Computed values

Within HSE06//r2SCAN+rVV10, I-adsorbed Si(111) (θ = 3.9 I/nm², clean starting surface: 2×2 with adatoms and rest atoms) (1.53 nm² supercell) (remark: a rebuilt layer, which a real surface needn't reach; r2SCAN+rVV10 missed its lab check on level shifts) is found to have a HOMO level of the slab's upper half relative to vacuum of -5.70 eV and a conduction band minimum of the slab's upper half relative to vacuum of -4.10 eV.
Within r2SCAN+rVV10, a rearranged form of bare monoclinic ZrO2(001), after replacing 5.6 O per nm² by 2 Cl each (1.07 nm² cell) (remark: a rebuilt layer, which a real surface needn't reach) is found to have a HOMO level of the slab's upper half relative to vacuum of -8.05 eV and a conduction band minimum of the slab's upper half relative to vacuum of -4.48 eV.